Simulation summary

crystal  space group  method  remark  result
MnFe7  I4/mmm, no. 139  r2SCAN  -  largest atomic moment 3.46 μB; magnetisation 2.67 T; size of the spin polarisation at Fermi level 61 %; lead of parallel spins over the best other order 19 meV per magnetic atom
B2 LuAu  Pm-3m, no. 221  r2SCAN  with spin-orbit coupling  energy above competing phases 31 meV/atom
(010) Mn5FeCo6 surface  Cmmm, no. 65  r2SCAN  -  surface energy 2.41 J/m2
Mg2ZnS3  Cmc21  r²SCAN+rVV10  -  mean surface energy of the equilibrium shape 0.76 J/m²; share of the equilibrium shape on its main form of face 25 %; flatness of the equilibrium shape 1.02; formation energy of a 5 nm particle -1.281 eV per atom
AgCdGaTe3  Cm, no. 8  r²SCAN+rVV10  -  energy of formation -0.35 eV/atom
(112) LaNi2As2 surface  P4/nmm, no. 129  RPBE  -  adsorption energy of H by RPBE -0.21 eV; adsorption energy of Cl by RPBE -1.47 eV; adsorption energy of H less that of Cl by RPBE 1.26 eV
Ba2SrTi2O7  I4/mmm, no. 139  r2SCAN  -  mean surface energy of the equilibrium shape 0.66 J/m²; share of the equilibrium shape on its main form of face 52 %; flatness of the equilibrium shape 2.122; elongation of the equilibrium shape 1; sphericity of the equilibrium shape 0.81; formation energy of a 5 nm particle -3.262 eV per atom
Be35TcO36  Cm  r2SCAN  -  density 3.24 g/cm³; energy above competing phases 91 meV/atom; cohesive energy 6.19 eV/atom
(100) RuZn8Si7Sb16 surface  I-4, no. 82  r2SCAN  -  surface energy 0.65 J/m2
MgZnGeS4  I-4, no. 82  r2SCAN  -  binding energy of a hydrogen-like donor 83.7 meV; orbital radius of a hydrogen-like donor 11.0 Å; static permittivity that screens a point charge 7.9
Sc2Rh3Au3  P4mm, no. 99  r2SCAN  -  volume 16.2 Å³/atom
(131) Sc6Se5 surface  C2/m, no. 12  r²SCAN+rVV10  -  work function 3.17 eV